crystal	case	method	remark	result
H2O(ad) + O(ad) → 2 OH(ad) on (10-11)-oriented Ru	-	optB88-vdW//rev-vdW-DF2	not checked against measurements	surface reaction energy ΔE, each adsorbate in its own cell -0.21 eV
BH2Cl(a) → BHCl(a) + H(a) on the Rh(111) facet	-	r2SCAN+rVV10//rev-vdW-DF2	not checked against measurements; the slab's lower magnetic state isn't used	surface reaction energy ΔE, each adsorbate in its own cell 0.34 eV
bare W(110)	reaction Mo(cht)(CO)3 → Mo(cht)(CO)2* + CO* (Mo(cht)(CO)3 = tricarbonyl(cycloheptatriene)molybdenum) at a full inhibitor layer of 3-hexyne (bound by hexyne → C6H9* + ½ H2; 3.4 per nm²), less one molecule per cell,, 1.48 nm² cell	optB88-vdW//r2SCAN+rVV10	not checked against measurements; a spectator ligand has slipped on or left its metal	ΔE, separated reactants → adsorbed products -2.24 eV
the reaction (CH3)3CN* + O* → CH3C(CH2)(CH3)N* + OH* on Mo(321)	-	optB88-vdW//rev-vdW-DF2	not checked against measurements	surface reaction energy ΔE, each adsorbate in its own cell 0.15 eV
CH3C(CH)NH2(ads) → CH3C(CH)NH(ads) + H(ads) on NiAl(110) with mixed Al/Ni termination	-	RPBE//rev-vdW-DF2	not checked against measurements	surface reaction energy ΔE, each adsorbate in its own cell -0.47 eV
silicon (001)-2x1 passivated with chlorine except at the sites involved	reaction Br* + H* → HBr(g) (recombinative desorption) at the two atoms of one dimer (Si-Br and Si-H), 2.36 nm² cell	HSE06-D3(BJ)//r2SCAN+rVV10	not checked against measurements	E(separated products) − E(initial state) 3.11 eV; reaction energy (to the adsorbed products, before desorption) 2.39 eV; ΔE_des (gaseous product) 0.72 eV
the reaction SiH3N(CH3)2* → N(CH3)2* + SiH3* on Si/Ti-terminated C54-TiSi2(131) (axes a < b < c)	-	r2SCAN+rVV10//rev-vdW-DF2	not checked against measurements	surface reaction energy ΔE, each adsorbate in its own cell -0.56 eV
bare TiN(100)	reaction Mo(cht)(CO)3 → MoC10H8O3* (in which its C bonds to the surface's N; Mo(cht)(CO)3 = tricarbonyl(cycloheptatriene)molybdenum), 1.16 nm² cell	r2SCAN+rVV10	not checked against measurements	ΔE, separated reactants → adsorbed products -1.68 eV
OH-terminated a-WO3 (4.1 OH/nm²) as a model for tungsten native oxide	reaction Ru(EtCp)(NC4H4) → RuC11H13N(H)* (in which the surface's O-H bond parts, with what it took from the surface in brackets; Ru(EtCp)(NC4H4) = (ethylcyclopentadienyl)(pyrrolyl)ruthenium), 1.46 nm² cell	rev-vdW-DF2//r2SCAN+rVV10	not checked against measurements; one patch of a glass that a learned potential made	ΔE, separated reactants → adsorbed products -1.41 eV
hydroxylated α-cristobalite SiO2(101) with 4.9 single silanols per nm²	reaction O-Zr(C5H5)(NMe2)2* → O-ZrH(C5H5)(NMe2)* + MeN=CH2 (β-hydride elimination; following O-H* + ZrCp(NMe2)3 → O-Zr(C5H5)(NMe2)2* + HNMe2; the grafted Zr is bonded to one O of the surface), 1.63 nm² cell	rev-vdW-DF2//r2SCAN+rVV10	not checked against measurements	ΔE to the non-interacting products (reaction energy) 2.29 eV; energy change of reaction to the separated products at the most favorable site identified 2.17 eV; pre-desorption reaction energy (to adsorbed products) 1.60 eV; energy required to desorb the gaseous product 0.68 eV
reaction Me-amd* + HI* → HMe-amd* + I* on Ir(111)	HMe-amd: N,N'-dimethylacetamidine, Me-amd: N,N'-dimethylacetamidinate	RPBE//rev-vdW-DF2	not checked against measurements	surface reaction energy ΔE, each adsorbate in its own cell -1.18 eV
reaction MoH(Cp)* → MoH* + (Cp)* on Si-terminated tetragonal MoSi2(112)	-	r2SCAN+rVV10//rev-vdW-DF2	this method puts whole depositions too far uphill; the surface itself rearranges	surface reaction energy ΔE, each adsorbate in its own cell 1.61 eV
elementary step Mo(NH2)I4* + H* → Mo(NH2)I3* + HI* on β-Mo2N(001) with mixed Mo/N termination	-	optB88-vdW//rev-vdW-DF2	this method puts whole depositions too far uphill; the program warned about an electronic state; close to its periodic image, so may depend on the cell's size	surface reaction energy ΔE, each adsorbate in its own cell 0.97 eV
decomposition of adsorbed SiCl2N(C(CH3)(NCH3))(CH3) to adsorbed Me-amd and SiCl2 on Ni-terminated δ-phase Ni2Si(100) (lattice parameters b < a < c)	Me-amd: N,N'-dimethylacetamidinate	RPBE//rev-vdW-DF2	not checked against measurements	surface reaction energy ΔE, each adsorbate in its own cell 0.13 eV
the reaction cyclo[CH2CH2CH2CHCHCH]* → chd* + H* on Ru/Si-terminated CsCl-type RuSi(110)	chd: 1,3-cyclohexadiene	r2SCAN+rVV10//rev-vdW-DF2	not checked against measurements	surface reaction energy ΔE, each adsorbate in its own cell -0.07 eV
OH-terminated amorphous HfO2 (6.7 OH nm⁻²)	reaction C6H6N* + H* → aniline at a full inhibitor layer of aniline (bound by aniline + OH* → C6H6N* + H2O; 4.2 per nm²), 1.19 nm² cell	optB88-vdW//r2SCAN+rVV10	r2SCAN+rVV10 missed its lab check on layers' densities and losses; one patch of a glass that a learned potential made	ΔE_rxn (adsorbed products) -0.50 eV
*CH2OH → *CH2 + *OH on the Si-terminated (110) facet of Mo3Si	-	optB88-vdW//rev-vdW-DF2	not checked against measurements	surface reaction energy ΔE, each adsorbate in its own cell -0.81 eV
reaction Ti(cyclo[CCHCHCHCH])(Cp)* → Ti(Cp)* + cyclo[CCHCHCHCH]* on Si-terminated TiSi(210) (axes b < c < a)	-	rev-vdW-DF2	this method puts whole depositions too far uphill	surface reaction energy ΔE, each adsorbate in its own cell 0.12 eV
the reaction SiH2OC(CH3)(CHC(CH3)(O))* → acac* + SiH2* on Co/Si-terminated CoSi(100)	acac: acetylacetonate	RPBE//rev-vdW-DF2	not checked against measurements	surface reaction energy ΔE, each adsorbate in its own cell 0.55 eV
Hf2Si2O5N2 in non-crystalline form	reaction Hf-N + HF → Hf-F + H-N of one molecule with one Hf-N bond, at one 2.22 Å bond picked as typical, with the attacked Hf bonded to 3 O and 4 N, and the leaving N to 4 Hf at angles of 94°, 112° and 113° to the bond	PBE0-D3(BJ) on r2SCAN+rVV10 geometries	the same calculation in r2SCAN+rVV10 missed its lab check on reaction energies; a learned potential made the glass; other bonds change too; the search is unsure in glasses with a metal; the molecule splits at another bond first; the attacked bond doesn't fully break	energy of the product minus that of the free molecule plus the empty glass -0.53 eV
Cl atom transfer from adsorbed AlBr2Cl to the Al-terminated Al3Ti(110) surface, leaving AlBr2*	-	RPBE//rev-vdW-DF2	this method puts whole depositions too far uphill	surface reaction energy ΔE, each adsorbate in its own cell 0.07 eV
reaction cyclo[C(CH3)(Si)CHCHCHCH]* → (MeCp)* + Si* on Si-terminated PtSi(011) (axes b < a < c)	-	r2SCAN+rVV10//rev-vdW-DF2	not checked against measurements	surface reaction energy ΔE, each adsorbate in its own cell -0.06 eV
reaction Al(CH2CHCH2)(N(CH3)2)2* → Al(N(CH3)2)2* + CH2CHCH2* on Al/Ir-terminated IrAl(110)	-	RPBE//rev-vdW-DF2	this method puts whole depositions too far uphill	surface reaction energy ΔE, each adsorbate in its own cell -0.77 eV